{"formula": "ZnHfN2", "sg": "I-42d", "xc": "DFT (LDA)", "incompressibility [GPa]": 166}
{"formula": "Mg4PdAl", "sg": "#97", "xc": "PET-OMat-S (machine-learned potential)", "formation enthalpy [eV per atom]": -0.31}
{"formula": "Y2RuSi", "sg": "#38", "xc": "MACE-MPA-0 (machine-learned potential)", "lowest optical-branch frequency at the BZ center (negative for an imaginary mode) [cm⁻¹]": 100.2}
{"formula": "Ag2Ga2SeSTe2", "sg": "#5", "case": "-0.5% isotropic strain within the (001) plane", "xc": "DFT-HSE06", "theoretical minimum direct energy gap [eV]": 1.471, "strain energy E_s [meV/atom]": 0.302, "⟨σ_∥⟩ (tension positive) [GPa]": -0.364}
{"formula": "Sc3S2", "sg": "#166", "xc": "DFT-r2SCAN", "ρ(300 K) [μΩ-cm]": 88.6}
{"formula": "Cu2CdSiSTe2Se", "sg": "#8", "case": "strained +1.2% in shear between [100] and [010]", "xc": "DFT-HSE06", "remark": "without LO-TO splitting", "maximum zone-center phonon frequency (no LO-TO splitting) [cm⁻¹]": 455}
{"formula": "Sr2CdO2Br2", "sg": "#12", "xc": "WC", "theoretical minimum direct energy gap [eV]": 3.236}
{"formula": "W", "sg": "#223", "xc": "PET-OMAD-S (machine-learned potential)", "remark": "without LO-TO splitting", "maximum zone-center phonon frequency (no LO-TO splitting) [cm⁻¹]": 238}
{"formula": "HgMg3Te4", "sg": "#38", "case": "ε_[001] = +2%, uniaxial", "xc": "DFT-r2SCAN", "longest Hg bond length in the first coordination shell [Å]": 2.856, "mean strain normal to the load axis [%]": -0.781}
{"formula": "Ag2CdGeS2Se2", "sg": "#42", "xc": "optB86b-vdW", "remark": "doubtful: the gap is so narrow that the bands may be crossed or inverted", "theoretical minimum direct energy gap [eV]": 0.096}
{"formula": "ScRuGa5", "sg": "P4/mmm", "xc": "PET-OMat-S (machine-learned potential)", "C44 [GPa]": 55.41, "Poisson's ratio ν_H in the Hill approximation": 0.299, "polycrystalline longitudinal elastic wave velocity v_l [km/s]": 4.667, "v_t (polycrystal) [km/s]": 2.499, "Debye temperature from elastic constants [K]": 320.5}
{"formula": "Pt3IrSi2", "sg": "#8", "xc": "r²SCAN+rVV10", "density of states within about 0.2 eV of the Fermi energy [states/eV per atom]": 0.178}
{"formula": "Ag2GeTe2O", "sg": "Cmc21", "xc": "DFT-PBEsol", "lowest optical-branch frequency at the BZ center (negative for an imaginary mode) [cm⁻¹]": 30.06}
{"formula": "Cu2MgCl4", "sg": "P-42m", "xc": "DFT-r2SCAN", "remark": "without LO-TO splitting", "maximum zone-center phonon frequency (no LO-TO splitting) [cm⁻¹]": 349}
{"formula": "IrPd5As", "sg": "P4/mmm", "xc": "optB88-vdW", "density of states within about 0.2 eV of the Fermi energy [states/eV per atom]": 1.113, "near-E_F spin polarization [%]": -30.06, "largest atomic spin magnetic moment [Bohr magnetons]": 0.748}
{"formula": "MoZnAl2", "sg": "I4/mmm", "xc": "rSCAN", "theoretical electronic band gap [eV]": 0.00}